beta-Ga<sub>2</sub>O<sub>3</sub>, Li-Ti pair (Li<sub>Ga</sub>–Ti<sub>Ga</sub>), charge +1, spin 1, on the Ga site with 4 O at a mean 1.84 Å and the Ga site with 6 O at a mean 2.00 Å, about C1 symmetry, nucleus: Li with 4 O at 1.84 to 1.95 Å, part of the defect, 1.93 Å from the atom with the most spin by PBEsol on HSE06 geometries → a<sub>iso</sub>(⁷Li) -1.96 MHz, axial component b of the ⁷Li hyperfine tensor (A∥ = A<sub>iso</sub> + 2b) -0.87 MHz, ⁷Li quadrupole coupling constant (QCC) 0.12 MHz, net spin within the atom's Voronoi cell -0.005 electrons
wurtzite GaN in P63mc, Li on Ga's site next to a vacancy of N, charge 0, spin 1/2, about Cs symmetry, nucleus: Li with 3 N at 1.95 to 1.96 Å, part of the defect, 3.51 Å from the atom with the most spin by r2SCAN on HSE06 geometries (remark: this charge is never the stable one) → a<sub>iso</sub>(⁷Li) -3.39 MHz, axial component b of the ⁷Li hyperfine tensor (A∥ = A<sub>iso</sub> + 2b) 1.08 MHz, ⁷Li quadrupole coupling constant (QCC) -0.44 MHz, net spin within the atom's Voronoi cell 0.049 electrons
wurtzite ZnO, Li-S pair (Li<sub>Zn</sub>–S<sub>O</sub>), charge 0, spin 1/2, about Cs symmetry, nucleus: Li with 3 O at 1.87 to 1.88 Å and 1 S at 2.43 Å, part of the defect, 2.43 Å from the atom with the most spin by PBEsol on HSE06 geometries (remark: this charge is never the stable one) → a<sub>iso</sub>(⁷Li) -1.75 MHz, axial component b of the ⁷Li hyperfine tensor (A∥ = A<sub>iso</sub> + 2b) 0.88 MHz, ⁷Li quadrupole coupling constant (QCC) -0.30 MHz, net spin within the atom's Voronoi cell 0.015 electrons
wurtzite AlN, Li-vacancy pair (Li<sub>Al</sub>–V<sub>N</sub>), charge +2, spin 1/2, about Cs symmetry, nucleus: Li with 3 N at 1.86 to 2.20 Å, part of the defect, 2.2 Å from the atom with the most spin by DD-PBE0 on HSE06 geometries → a<sub>iso</sub>(⁷Li) -11.9 MHz, axial component b of the ⁷Li hyperfine tensor (A∥ = A<sub>iso</sub> + 2b) 3.49 MHz, ⁷Li quadrupole coupling constant (QCC) 0.53 MHz, net spin within the atom's Voronoi cell 0.032 electrons
monoclinic HfO<sub>2</sub>, Sr-Li pair (Sr<sub>Hf</sub>–Li<sub>i</sub>), charge 0, spin 1/2, about C1 symmetry, nucleus: Li with 4 O at 1.83 to 2.01 Å and 3 Hf at 2.57 to 2.76 Å, part of the defect, 2.79 Å from the atom with the most spin by DD-PBE0 on HSE06 geometries (remark: this charge is never the stable one) → a<sub>iso</sub>(⁷Li) -1.80 MHz, axial component b of the ⁷Li hyperfine tensor (A∥ = A<sub>iso</sub> + 2b) 1.63 MHz, ⁷Li quadrupole coupling constant (QCC) -0.25 MHz, net spin within the atom's Voronoi cell -0.004 electrons